amorphous indium-gallium oxide (1:5 In:Ga), O atom (bonded to 1 In and 3 Ga; 2.39 Å from the defect) at an O vacancy (charge 0; the missing O was bonded to 1 In and 2 Ga; nearest metals In at 1.4 Å, Ga at 1.5 Å, Ga at 2.5 Å, In at 3.4 Å and Ga at 3.6 Å) by HSE06 on r²SCAN geometries (remark: such values missed their lab check; a learned potential made the glass) -> ¹⁷O NMR quadrupolar coupling parameter C_Q 3.96 MHz
bimolecular gas-phase exchange MoO2(CH3)Br + Al(CH3)3 → MoO2(CH3)2 + Al(CH3)2Br by transition-state theory with Eckart tunneling on ωB97M-V//ωB97X-D3(BJ) (remark: not checked against measurements; a lower saddle may exist; overstated, as the saddle lies below the reactants) -> log10 of the bimolecular rate constant in cm³/(molecule·s) at 100 °C (high-pressure limit) -10.3, log10 of the bimolecular rate constant in cm³/(molecule·s) at 200 °C (high-pressure limit) -11.5, log10 of the bimolecular rate constant in cm³/(molecule·s) at 300 °C (high-pressure limit) -12.3, log10 of the bimolecular rate constant in cm³/(molecule·s) at 400 °C (high-pressure limit) -12.8
reactant complex of the gas-phase abstraction Ru(MeCp)2 + CH3 → Ru(cyclo[C(CH2)CHCHCHCH])(MeCp) + CH4, doublet by ωB97X-D3(BJ) -> entropy relative to the separated reactants at 298 K and 1 bar -84.3 J/(mol K), net charge of the first reactant fragment from Hirshfeld population analysis 0.00 e, excess of spin-up over spin-down electrons on the first reactant's atoms 0.02
clean TiN(111), Ti-terminated, etch step O2(g) → 2 O (each on 3 Ti) (O2 breaking its O-O bond), 0.93 nm² cell by r²SCAN+rVV10 (remark: its electronic state is in doubt; r2SCAN+rVV10's magnetism here may be an artefact) -> difference in zero-point vibrational energy between the product and the separated reactants 0.05 eV
amorphous indium-zinc oxide (5:1 In:Zn), O atom (bonded to 3 In and 1 Zn; to 4 In without the defect; 2.92 Å from the defect) at an O vacancy (charge +2; the missing O was bonded to 4 In; nearest metals In at 2.0 Å, In at 2.5 Å, In at 2.9 Å, In at 3.0 Å and Zn at 3.2 Å) by DFT (r2SCAN) (remark: not checked against measurements; a learned potential made the glass; includes a lasting rearrangement of the glass; without the cell's charged background, about 0.2 eV higher per unit of positive charge; with the core hole its sign may differ) -> O 1s BE shift (initial state only) vs. mean O BE of the defect-free film -0.17 eV, O 1s binding energy shift without final-state effects, relative to the same atom in the absence of the defect 0.06 eV
AlN, (B(Al) + Vac(N)) complex, charge 0, spin 1/2, about Cs symmetry, nucleus: Al with 4 N at 1.88 to 1.91 Å, 2.87 Å from the atom with the most spin, mean of 2 alike, the lower in isotropic coupling's size of 2 such by DD-PBE0 on HSE06 geometries -> ²⁷Al quadrupolar coupling constant 2.35 MHz, spin-up minus spin-down electron count in the atom's Voronoi cell 0.014 electrons
amorphous indium-zinc oxide (1:2 In:Zn), O atom (of a hydroxyl; neighbours Zn at 1.92 Å (which has 4 O), Zn at 2.02 Å (4 O), In at 2.34 Å (6 O); H at 1.031 Å; 1.03 Å from the defect) at interstitial H (charge +1; as a hydroxyl; nearest metals Zn at 2.3 Å, Zn at 2.4 Å, Zn at 2.5 Å, In at 2.6 Å and Zn at 2.7 Å) by HSE06 ΔSCF on r²SCAN geometries (remark: a learned potential made the glass; includes a lasting rearrangement of the glass; without the cell's charged background, about 0.2 eV higher per unit of positive charge) -> XPS chemical shift ΔE_b of the O 1s level relative to its mean in the defect-free film 1.42 eV
MgZnSe2 (space group P-4m2), As on Zn's site, an ordered alloy by r²SCAN+rVV10 with HSE06 band edges (remark: a charge may not be stable) -> highest stable charge q 2 e
α-cristobalite SiO2(101) surface with 4.9 single silanol groups per nm², C atom (in a molecule with no bond to the surface; bonded to 3 H and Si) of intact adsorbed SiHMe(OEt)2, coverage 0.61 per nm² by PBEsol ΔSCF on r²SCAN+rVV10 geometries (remark: not checked against measurements) -> core-level C 1s binding-energy shift (relative to C bonded to 3 H and Si in gaseous SiHMe(OEt)2) 0.13 eV
4H-SiC (space group P63mc), Ga on Si's site next to Mg on Si's site, 4H polytype, charge 0, spin 3/2, on the hexagonal site of Si and the quasi-cubic site of Si, about Cs symmetry, nucleus: Si with 4 C at 1.82 to 1.89 Å, 1.82 Å from the atom with the most spin, mean of 2 alike by r²SCAN on HSE06 geometries -> spin-up minus spin-down electron count in the atom's Voronoi cell 0.004 electrons
non-crystalline In–Ga–Zn oxide with [In]:[Ga]:[Zn] = 2:1:3, O atom (bonded to 1 In, 1 Ga and 2 Zn at 1.85 to 2.33 Å), defect-free, quenched sample 4 by LAK on r²SCAN geometries (remark: such values missed their lab check; a learned potential made the glass) -> ¹⁷O NMR quadrupolar coupling parameter C_Q 2.04 MHz
Mo2C (space group No. 60), vanadium at an interstitial site by PBEsol on r²SCAN geometries (remark: not checked against measurements) -> solution energy of V relative to bulk V 4.01 eV
InP (space group F-43m), recoiling In atom, bonded to 4 P, 144-atom cell at 0 K, kicked about 3° off [111], 3° from pointing at a bonded neighbour, on a line that passes 0.1 Å from the P atom 2.5 Å ahead, one trajectory after a recoil of 11.9 eV by RPBE on r²SCAN geometries (remark: not checked against measurements) -> trajectory's peak potential energy above that of the defect-free crystal 9.11 eV
non-crystalline In–Ga–Zn oxide with [In]:[Ga]:[Zn] = 2:3:1, O atom (bonded to 1 In, 1 Ga and 1 Zn; 3.89 Å from the defect) at interstitial H (charge +1; as a hydroxyl; nearest metals Zn at 2.3 Å, Ga at 2.6 Å, In at 2.6 Å, In at 2.7 Å and Ga at 2.9 Å) by DFT (r2SCAN) (remark: such values missed their lab check; a learned potential made the glass) -> ¹⁷O NMR quadrupolar coupling parameter C_Q 4.71 MHz, electric-field-gradient (EFG) asymmetry η 0.13
a Si dangling bond (backed by three Si) with added S near the interface of HfO2 on Si(001), 0.6 Å into the Si from interface 1, the upper (001) face of Si against HfO2 by hybrid DFT (HSE06) (remark: one site in one model; the site was built around H, so may be tight; a lower structure may be missing; the passivant also bonds to other atoms; the defect moves or rebonds away from this site; not checked against measurements) -> dissociation energy for release of a free S atom, defect charge q = 0 in both initial and final states 3.89 eV, S binding energy with respect to the isolated atom, Fermi energy at the centre of the Si band gap (positive if binding is favourable) 3.89 eV, binding energy relative to an isolated S atom with the Fermi level at the Si conduction band minimum (positive = bound) 3.62 eV
gaseous PtBr2(CO)2, name: dibromodicarbonylplatinum by binary-encounter-Bethe (BEB) theory on G0W0 levels//ωB97X-D3(BJ) (remark: not checked against measurements) -> σ_ion (total, electron impact, 10 eV) 0.111 Å², σ_ion (total, electron impact, 12 eV) 1.48 Å², σ_ion (total, electron impact, 15 eV) 4.35 Å², σ_ion (total, electron impact, 20 eV) 8.57 Å², σ_ion (total, electron impact, 30 eV) 14.7 Å², σ_ion (total, electron impact, 50 eV) 19.4 Å²
gas-phase ion-pair formation e⁻ + MnCp(CO)(NCMe) → MnCp(NCMe)⁻ + CO⁺ + e⁻, NCMe: acetonitrile by PBE0-D3(BJ)//ωB97X-D3(BJ) (remark: not checked against measurements; a ground state's spin is unsure) -> E_th (thermochemical, 0 K) 14.32 eV
Ga2O3 in the amorphous state, O atom (bonded to 3 Ga; 3.69 Å from the defect) at an O vacancy (charge +2; the missing O was bonded to 2 Ga; nearest metals Ga at 2.5 Å, Ga at 2.9 Å, Ga at 3.2 Å, Ga at 3.4 Å and Ga at 3.6 Å) by HSE06 on r²SCAN geometries (remark: such values missed their lab check; a learned potential made the glass; includes a lasting rearrangement of the glass) -> ¹⁷O NMR quadrupolar coupling parameter C_Q 4.41 MHz
Al (space group No. 225), magnesium atoms randomly occupying aluminum lattice sites, 12.0 per 100 lattice sites by LDA on PBEsol geometries -> N(E_F) 0.40 states/(eV atom)
H-terminated Ge(110) with one H per top-layer Ge atom, etch step (*Ge)(*GeH)GeBr2 + Br(g) → (*Ge)GeBr3 + *GeH• (Br• breaking the Ge-Ge chain bond; once the site has reacted with 1 HBr), 1.36 nm² cell by r²SCAN+rVV10 (remark: other bonds change too; without the halogen atom's spin-orbit coupling) -> difference in zero-point vibrational energy between the product and the separated reactants -0.01 eV
near-interfacial Si_i defect in a SiO2/Si3N4 stack, 2.3 Å into the amorphous Si3N4 from interface 1, bonded to 2 N at charge +2, bonded to 1 N + 3 Si at charge -2, Fermi level at the VBM of amorphous Si3N4, against Si by DFT (r2SCAN) (remark: one site in one model; its rebonding leaves an atom further out short of a bond; not checked against measurements) -> ΔE_f, charge state +1 0.50 eV
Ru(0001) surface with a 1/4 ML p(2×2) oxygen adlayer in hcp hollow sites, N atom (bonded to C and Mo) of intact adsorbed Mo(NtBu)2(NMe2)2, coverage 0.57 per nm² by PBEsol ΔSCF on r²SCAN+rVV10 geometries (remark: its lab check passed, but had no case like this) -> N 1s core-level binding energy relative to E_F (calibrated against one experimental peak) 397.37 eV
monoclinic HfO2 (space group P21/c), Mg on Hf's site next to Ti on Hf's site, net spin 1 μB at charge -1 and 0 μB at charge -2 by DFT (r2SCAN) (remark: one charge is never the lowest (negative U); from an extrapolated curve; such values missed their lab check) -> structural relaxation energy of the q = -1 state from the atomic positions of the q = -2 state 0.83 eV, S (q = -1, from the q = -2 geometry) 28
solution-phase equilibrium [Mg(C2H7O7P2)(H2O)4]⁺ ⇄ [Mg(C2H6O7P2)(H2O)4] + H⁺ (solvent: water), ligand, in any protonation state: 1-hydroxyethane-1,1-diphosphonate by ωB97M-V/C-PCM//B3LYP-D4 with no outer waters and a literature proton hydration energy (remark: the same calculation in ωB97M-V/SMD missed its lab check) -> acidity constant pK_a at 25 °C -1.3